Task: estimate the r2SCAN+rVV10 result for the band of the C-C stretch of CH bonded to two C (mixed with the Si-C stretch of C bonded to two C and Si; bend of CH bonded to two C; the 4th highest in wavenumber of 4 such; one mode per cell) at the reacting site after the step Si-H* + SiPh(OMe)3 → Si-SiPh(OMe)2* + MeOH on H–Si(100)(2×1) with one Si–H bond per dimer atom (slab model with a cell area of 1.2 nm²) (remark: not checked against measurements; the product may have lower forms).
Answer: infrared band strength per cell for out-of-plane polarisation 6.8 km/mol

Task: estimate the r2SCAN+rVV10 result for the band of the Si-O stretch of O bonded to Si and W (mixed with the W-O stretch of O bonded to Si and W; one mode per cell) at the reacting site after the step O-SiMe3* + WF6 → O-WF5* + SiMe3F (earlier: SiMe3(NMe2) binds at O-H and loses NMe2 as HNMe2) on hydroxylated (101) face of α-cristobalite SiO2 with 4.9 OH nm⁻² present as single silanols (slab model with a cell area of 1.6 nm²) (remark: not checked against measurements; the product may have lower forms).
Answer: infrared band strength per cell for out-of-plane polarisation 590 km/mol